Computed values

1. a 2-atom Ti cluster on α-cristobalite SiO2(101) with 2.4 OSiMe3 and 2.4 OH per nm², unreacted with the surface: r²SCAN+rVV10 (remark: this method missed its lab check; may include a change of the surface itself; an atom lies within the surface; rests on an intact structure that is metastable against reacting with the surface; the flat form may be barely stable, or a saddle) energy of the heaped or upright form less the flat-lying form 0.92 eV
2. monoclinic HfO2 (space group P21/c), S on O's site next to Ti on Hf's site, charge -1, spin 1/2, on the O site with 3 Hf at a mean 2.08 Å, about C1 symmetry: DD-PBE0 on HSE06 geometries net spin on all the Hf atoms 0.02 electrons, net spin on all the O atoms 0.08 electrons, net spin on all the S atoms 0.01 electrons, net spin on all the Ti atoms 0.89 electrons